With WC, we obtain for TlRbLi2TeSe (space group P4mm) (1 + 1 superlattice) (remark: doubtful: it includes the strain energy of another functional's geometry) a formation energy from the elements of -0.92 eV atom⁻¹.
Calculations on Hf3Zr3Ru4Ir2 (space group Pmma) (superlattice with 2/2 periodicity) with HSE06 yield a formation energy from the elements of -0.96 eV atom⁻¹.
Calculations on TiIrRhZn (space group F-43m) with RPA@r²SCAN yield a formation energy from the elements of -0.79 eV atom⁻¹.
With r2SCAN, we obtain for ScAlTe3 (space group Pmm2) (superlattice with 2/2 periodicity) a formation energy from the elements of -0.81 eV atom⁻¹.
Calculations on LiMgYAg (space group Pmm2) (superlattice with 4/4 periodicity) with HSE06 yield a formation energy from the elements of -0.12 eV atom⁻¹.
Calculations on Ir2PtNi (space group I-4m2) with AM05 (remark: doubtful: it includes the strain energy of another functional's geometry) yield a formation energy from the elements of 0.01 eV atom⁻¹.
Calculations on ErVS4 (space group I4_1/amd) with SevenNet-l3i5 (machine-learned potential) yield a formation energy from the elements of -1.14 eV atom⁻¹.
Calculations on ordered Ta0.5Nb0.5S2 (space group P-3m1) (superlattice with 4/4 periodicity) with r²SCAN+D3(BJ) yield a formation energy from the elements of -1.28 eV atom⁻¹.